## SrAu$_{2}$GeSn [Imm2]
PET-OMat-S (machine-learned potential) results
bulk modulus B$_{0}$: 56 GPa

## AuSCl [P$\bar{1}$]
r2SCAN+D3(BJ) results
lowest zone-center optical phonon frequency (negative if imaginary): 56.03 1/cm